The (110) surface of Pt2Pd (space group I4/mmm) (5.9 Å film) was studied in DFT-LDA, where its calculated band gap equals 0.0 eV.
A neutral missing oxygen atom (v_O) in Fe2Ba2OS2F2 (space group No. 139) (36 atoms per supercell) was studied in r2SCAN+rVV10, where its density of states within about 0.4 eV of the Fermi level equals 0.133 states/eV per atom, its spin polarisation near the Fermi level equals -99.01 %, its net spin moment of the cell equals 30 μB and its largest spin moment on one atom equals 3.396 μB.
Zinc at the copper position (Zn_Cu) in CuHf3 (space group No. 123) (1/8 substitution) was studied in HSE12s, where its density of states within about 0.4 eV of the Fermi level equals 0.762 states/eV per atom.
Within r2SCAN meta-GGA, a (10-10)-oriented surface of In3PAs2 (space group No. 164) (13.7-Å-thick slab) is found to have a mean distance to the nearest neighbour of 2.666 Å, a distance between the film's outermost nuclei of 12.96 Å and a shortest distance between two atoms of 2.599 Å.
Within r2SCAN meta-GGA, a neutral Ca vacancy (site 1 of 2) in CaF2 (space group P-62m) (27-atom cell) is found to have a net spin moment of the cell of 2 μB and a largest spin moment on one atom of 0.287 μB.
A (100)-oriented surface of Ni4Co4Mn (space group No. 139) (7.4-Å-thick slab) was studied in HSE06 hybrid DFT, where its calculated band gap equals 0.0 eV.
Silicon at the rhodium position (Si_Rh) in L12 Rh3Nb (x_Si = 16.7%) was studied in r2SCAN meta-GGA, where its density of states within about 0.4 eV of the Fermi level equals 0.799 states/eV per atom.
Within MS0, the (100) surface of Mg5Se4Te (space group I-4m2) (6.4 Å film) (remark: doubtful: it includes the strain energy of another functional's geometry) is found to have a surface energy of 0.5 J/m2.